DFT results

Task: estimate the PBEsol on HSE06 geometries result for Li on Al's site next to Sc on Al's site in wurtzite AlN (space group P63mc) (charge -1, spin 1/2, about Cs symmetry, nucleus: N with 3 Al at 1.82 to 1.85 Å and 1 Li at 1.95 Å, 3.21 Å from the atom with the most spin, mean of 2 alike) (remark: the sign means little, as η is near 1).
Answer: ¹⁴N nuclear quadrupole coupling constant 0.60 MHz